{"formula": "tetragonal FeCoNi intermetallic", "sg": "I4mm, #107", "xc": "DFT (r2SCAN)", "atomic volume [Å³/atom]": 11}
{"formula": "ScHfTi2As2", "sg": "I4mm", "xc": "DFT (r2SCAN)", "modulus of elasticity in shear [GPa]": 79.3, "Young's modulus [GPa]": 198, "Poisson's coefficient ν": 0.25, "theoretical density [g/cm3]": 7.41, "hydrostatic bulk modulus [GPa]": 131, "Ranganathan–Ostoja-Starzewski anisotropy index": 0.64}
{"formula": "tetragonal Y₂Pt₂Bi intermetallic", "sg": "P4/mbm, #127", "xc": "DFT (r2SCAN)", "bulk modulus B0 [GPa]": 101}
{"formula": "rhombohedral barium scandium tungsten oxide (Ba₆Sc₂W₃O₁₈)", "sg": "R3̄m, #166", "xc": "r2SCAN shifted to the HSE06 gap", "ordinary-ray index of refraction at a wavelength of 589 nm": 2.20, "real part of the refractive index for E ∥ c at 589 nm": 2.14}
{"formula": "monoclinic rubidium potassium lead sulfide (RbKPbS₂)", "sg": "C2/m, #12", "xc": "hybrid DFT (HSE06)", "calculated lowest direct bandgap [eV]": 1.92, "calculated E_gap with SO coupling [eV]": 1.55, "calculated smallest same-k valence-to-conduction gap with SOC [eV]": 1.86}
{"formula": "tetragonal YGa₅Al intermetallic", "sg": "P4/mmm, #123", "xc": "DFT (r2SCAN)", "maximum ρλ over the transport axes [×10⁻¹⁶ Ω m²]": 11.7}
{"formula": "tetragonal Cs₂SnI₂Cl₄", "sg": "I4/mmm, #139", "xc": "r2SCAN+rVV10", "heat of formation [eV/atom]": -1.6}
{"formula": "orthorhombic FeCo₂Sn₃ intermetallic", "sg": "Pmma, #51", "xc": "DFT (r2SCAN)", "volume dependence of the magnetic moment, ∂ln m/∂ln V": 2.18, "hydrostatic bulk modulus [GPa]": 102}